| Compound | Symmetry | Case | Theory | Remark | Result | experiment |
|---|---|---|---|---|---|---|
| hexagonal Li3P | P63/mmc | - | DFT (PBEsol) | without LO-TO splitting | highest zone-center phonon frequency 489 cm-1 | - |
| Ca2AlBiO6 | #225 | - | DFT (PBE) | - | theoretical smallest direct gap 0.515 eV | - |
| EuOs2Ga10 | #63 | - | PBE+U | - | net magnetic moment 0.0 μB/atom | - |
| Pb3ZrNb2O9 | Pmm2 | - | SevenNet-l3i5 (machine-learned potential) | without LO-TO splitting | highest zone-center phonon frequency 573 cm-1 | - |
| Sr2NbSnO6 | #123 | pressurized to 2.5 GPa | DFT (PBEsol) | - | density of states within about 0.2 eV of the Fermi level 0.410 states/eV per atom | - |
| CdHgSSe | #156 | - | PET-MAD-S 1.6+D3(BJ) (machine-learned potential) | without LO-TO splitting | highest zone-center phonon frequency 256 cm-1 | - |
| ordered Ta0.25Nb0.75N | #6 | - | DFT (PBE) | doubtful: the cell may not be fully relaxed | shortest distance from Ta to its first shell of neighbours 2.096 Å; longest distance from Ta to its first shell of neighbours 2.127 Å | - |
| Ga8P3NAs4 | #160 | - | DFT (PBEsol) | - | formation energy -0.3 eV/atom | - |
| paraelectric LiNbO3 | - | - | DFT (PBE) | doubtful: it includes the strain energy of another functional's geometry | formation energy -2.6 eV/atom | LiNbO3 (R3c): formation enthalpy -1338 kJ/mol |
| AlNbO4 | #115 | - | DFT (PBE) | doubtful | mean electron effective mass 0.72 m_e | - |
| HfSi2N4 | #6 | - | DFT (PBE) | - | mean distance from the Hf site to its 4 nearest neighbours 2.012 Å | - |
| AlSb | #216 | - | DFT (PBEsol) | - | mean electronic relative permittivity 11.98 | electronic permittivity 10.24 (300 K) |
| TaSi3C2Ge2 | #156 | - | r2SCAN meta-GGA | - | density of states within about 0.4 eV of the Fermi level 0.354 states/eV per atom | - |
| Ir2PtNiGe4 | #6 | - | optB88-vdW | doubtful: it includes the strain energy of another functional's geometry | formation energy -0.2 eV/atom | - |
| Cd3Zn3STe5 | #156 | - | DFT (PBEsol) | - | volume 29 Å³/atom | - |
| AgCo | #187 | - | DFT (PBEsol) | - | density 10.06 g/cm³; mean distance to the nearest neighbour 2.665 Å; lattice constant a 2.665 Å; lattice constant c 4.475 Å; mean distance from the Co site to its 12 nearest neighbours 2.690 Å | - |